Calculated properties

spinel Ho2CdS4 / r2SCAN+rVV10 / mean Bader charge (Ho) 1.97 e / mean Bader charge (Cd) 1.01 e / mean Bader charge (S) -1.24 e
La4ScAg5 (space group P4/mmm) / DFT (r2SCAN) / mean Bader charge (La) 1.28 e / mean Bader charge (Sc) 1.51 e / mean Bader charge (Ag) -1.32 e
Sr2ScPd7P3 (space group I-4m2) / DFT (r2SCAN) / mean Bader charge (Sr) 1.41 e / mean Bader charge (Sc) 1.68 e / mean Bader charge (Pd) -0.42 e / mean Bader charge (P) -0.51 e
Nb5Rh6Au (space group Immm) / DFT (r2SCAN) / mean Bader charge (Nb) 1.14 e / mean Bader charge (Rh) -0.83 e / mean Bader charge (Au) -0.67 e
inverse Heusler Mn2NiGe / DFT (r2SCAN) / mean Bader charge (Mn) 0.46 e / mean Bader charge (Ni) -0.39 e / mean Bader charge (Ge) -0.53 e
C12H12Cl2CoN2 (space group P-1) / r2SCAN+rVV10 / mean Bader charge (N) -1.36 e / mean Bader charge (H) 0.07 e / mean Bader charge (Co) 1.21 e / mean Bader charge (C) 0.17 e / mean Bader charge (Cl) -0.69 e
Sr2Ni17 (space group R-3m) / DFT (r2SCAN) / mean Bader charge (Sr) 1.30 e / mean Bader charge (Ni) -0.15 e
PdS2O6F2 (space group P-3) / r2SCAN+rVV10 / mean Bader charge (Pd) 1.31 e / mean Bader charge (S) 4.08 e / mean Bader charge (O) -1.34 e / mean Bader charge (F) -0.72 e
Ga2SnSb (space group I-42d) / r2SCAN+rVV10 / mean Bader charge (Ga) 0.15 e / mean Bader charge (Sn) 0.02 e / mean Bader charge (Sb) -0.31 e
Ca5Ag2In (space group I4/mcm) / DFT (r2SCAN) / mean Bader charge (Ca) 1.28 e / mean Bader charge (Ag) -1.76 e / mean Bader charge (In) -2.88 e
Sc3NiIr2 (space group P-3m1) / DFT (r2SCAN) / mean Bader charge (Sc) 1.59 e / mean Bader charge (Ni) -0.86 e / mean Bader charge (Ir) -1.95 e
CsTlHfF6 (space group P312) / DFT (r2SCAN) / mean Bader charge (Cs) 0.95 e / mean Bader charge (Tl) 0.90 e / mean Bader charge (Hf) 2.89 e / mean Bader charge (F) -0.79 e
SrLaCoFeO6 (space group Cm) / r2SCAN+U / mean Bader charge (Sr) 1.62 e / mean Bader charge (La) 2.18 e / mean Bader charge (Co) 1.66 e / mean Bader charge (Fe) 1.93 e / mean Bader charge (O) -1.23 e
Fe3PdAl4 (space group P2/m) / DFT (r2SCAN) / mean Bader charge (Fe) -1.29 e / mean Bader charge (Pd) -2.15 e / mean Bader charge (Al) 1.51 e
HfCoIn5 (space group P4/mmm) / DFT (r2SCAN) / mean Bader charge (Hf) 1.20 e / mean Bader charge (Co) -0.46 e / mean Bader charge (In) -0.15 e
CaIn2Bi5 (space group I4/mmm) / r2SCAN+rVV10 / mean Bader charge (Ca) 1.36 e / mean Bader charge (In) 0.16 e / mean Bader charge (Bi) -0.34 e